Simulation summary

[r2SCAN] Co2Pd9Pt (space group P4/mmm, tetragonal): formation enthalpy = -0.01 eV per atom
[r2SCAN] Fe6Ge3Sc2 (space group P-62m, hexagonal): formation enthalpy = -0.24 eV per atom
[r2SCAN] LaNO4 (space group Pmmn, orthorhombic): formation enthalpy = -1.79 eV per atom
[r2SCAN+rVV10] K4Np3S8V (space group R-3m, rhombohedral): formation enthalpy = -1.78 eV per atom
[r2SCAN] Cr8FeS16Zn3 (space group R3m, rhombohedral): formation enthalpy = -1.04 eV per atom
[r2SCAN] PPtSi (space group Pbca, orthorhombic): formation enthalpy = -0.61 eV per atom
[r2SCAN+rVV10] C5H6AgN3O3 (space group P1, triclinic): formation enthalpy = -0.15 eV per atom
[r2SCAN] AuIr5Y6 (space group Immm, orthorhombic): formation enthalpy = -0.87 eV per atom
[r2SCAN] H4PtRb2 (space group P42/mnm, tetragonal): formation enthalpy = -0.48 eV per atom
[r2SCAN] Ag2F8NaRh (space group P-1, triclinic): formation enthalpy = -1.77 eV per atom
[r2SCAN] orthorhombic Er5Si4: formation enthalpy = -0.83 eV per atom
[r2SCAN] LaIr3Al2 (space group P6/mmm): formation enthalpy = -0.92 eV per atom